First-principles data

crystal, system, theory, remark, result
N DB with two Si back bonds near the Si3N4/Al0.25Ga0.75N interfaces on the polar faces, "3.3 Å into the amorphous Si3N4 from interface 2, the N face, (000-1), of Al0.25Ga0.75N against Si3N4, total charge 0, reaction: N• + H2 → N-H + H", LC-ωPBE, "one path at one site in one model; the released atom ends up bonded, not free; an end point may not be fully relaxed; more than one step, with one saddle converged; not checked against measurements", apparent activation energy relative to the separated neutral dangling bond and gas-phase H2 1.15 eV
interfacial Si dangling bond with two Si and one Ge neighbours at HfO2/SiO2 on Si0.75Ge0.25(001) coherently strained to Si, "0.4 Å into the Si0.75Ge0.25 from interface 1, the upper (001) face of Si0.75Ge0.25 against SiO2, total charge 0, reaction: Si• + H2 → Si-H + H", r2SCAN+rVV10, "one path at one site in one model; the released atom ends up bonded, not free; a higher saddle may be missing; the same calculation in HSE06 missed its lab check", apparent activation energy relative to the separated neutral dangling bond and gas-phase H2 1.04 eV
Ga3≡N• dangling bond near the Si3N4/polar GaN interfaces, "1.0 Å into the GaN from interface 2, the N face, (000-1), of GaN against Si3N4, total charge 0, reaction: among the atoms of N• + H2, a step that breaks N-Si and forms N-H and Si-N", LC-ωPBE, one path at one site in one model; a more direct path may be much lower; the dangling bond's spin starts on another atom; not checked against measurements, apparent activation energy relative to the separated neutral dangling bond and gas-phase H2 0.67 eV
dangling bond of Si3≡Si• type near the Si(001)/HfSiO4 interface, "0.5 Å into the Si from interface 2, the lower (001) face of Si against HfSiO4, total charge 0, reaction: Si• + H2 → Si-H + H", r2SCAN+rVV10, "one path at one site in one model; the released atom ends up bonded, not free; an end point may not be fully relaxed; more than one step, with one saddle converged; the same calculation in HSE06 missed its lab check", apparent activation energy relative to the separated neutral dangling bond and gas-phase H2 1.00 eV
an N dangling bond (backed by three Ga) near the interface of SiO2 on the polar faces of GaN, "1.0 Å into the GaN from interface 2, the N face, (000-1), of GaN against SiO2, total charge 0, reaction: N• + H2 → N-H + H", HISS, one path at one site in one model; not checked against measurements, apparent activation energy relative to the separated neutral dangling bond and gas-phase H2 1.30 eV; reaction energy ΔEr with non-interacting reactants and non-interacting products -0.20 eV
Ga dangling-bond centre with two As and one O neighbours near the interface of Al2O3 and cation-terminated In0.5Ga0.5As(001), "0.5 Å into the In0.5Ga0.5As from interface 2, the lower cation-terminated (001) face of In0.5Ga0.5As against Al2O3, total charge 0, reaction: Ga• + H2 → Ga-H + H", r2SCAN+rVV10, "one path at one site in one model; the released atom ends up bonded, not free; not checked against measurements", apparent activation energy relative to the separated neutral dangling bond and gas-phase H2 0.88 eV; reaction energy ΔEr with non-interacting reactants and non-interacting products 1.62 eV
Ga3≡N• dangling bond near the Al2O3/GaN(0001) interface, "1.1 Å into the GaN from interface 2, the N face, (000-1), of GaN against Al2O3, total charge 0, reaction: N• + H2 → N-H + H", r2SCAN+rVV10, "one path at one site in one model; the released atom ends up bonded, not free; a doubtful saddle; no saddle lies above both ends; not checked against measurements", apparent activation energy relative to the separated neutral dangling bond and gas-phase H2 0.48 eV
near-interface N dangling bond back-bonded to two Si for Si3N4 on Si(001), "3.5 Å into the amorphous Si3N4 from interface 2, total charge 0, reaction: N• + H2 → N-H + H", HISS, "one path at one site in one model; the released atom ends up bonded, not free; not checked against measurements", apparent activation energy relative to the separated neutral dangling bond and gas-phase H2 0.78 eV; reaction energy ΔEr with non-interacting reactants and non-interacting products -0.42 eV
silicon dangling bond back-bonded to three carbon atoms near the interface of SiO2 on the polar basal faces of 4H-SiC (model #3), "0.6 Å into the 4H-SiC from interface 1, the Si face, (0001), of 4H-SiC against SiO2, total charge 0, reaction: Si• + H2 → Si-H + H", r2SCAN+rVV10, "one path at one site in one model; the released atom ends up bonded, not free; the same calculation in HSE06 missed its lab check", apparent activation energy relative to the separated neutral dangling bond and gas-phase H2 0.48 eV; energy change from the isolated neutral dangling bond and gaseous H2 to the final state -1.65 eV; reaction energy ΔEr with non-interacting reactants and non-interacting products 0.74 eV
"germanium dangling bond with two Si back-bonds and one Ge back-bond near the SiO2/Si0.75Ge0.25(001) interface, Si0.75Ge0.25 relaxed", "1.4 Å into the Si0.75Ge0.25 from interface 1, total charge 0, reaction: Ge• + H2 → Ge-H + H", RPBE, "one path at one site in one model; the released atom ends up bonded, not free; the same calculation in HSE06 missed its lab check", apparent activation energy relative to the separated neutral dangling bond and gas-phase H2 2.03 eV; energy change from the isolated neutral dangling bond and gaseous H2 to the final state 1.08 eV; reaction energy ΔEr with non-interacting reactants and non-interacting products 1.81 eV
"germanium dangling bond with two Si back-bonds and one Ge back-bond near the SiO2/Si0.5Ge0.5(001) interface, Si0.5Ge0.5 relaxed", "0.5 Å into the Si0.5Ge0.5 from interface 2, total charge 0, reaction: Ge• + H2 → Ge-H + H", r2SCAN+rVV10, "one path at one site in one model; the released atom ends up bonded, not free; more than one step, with one saddle converged; the same calculation in HSE06 missed its lab check", apparent activation energy relative to the separated neutral dangling bond and gas-phase H2 1.36 eV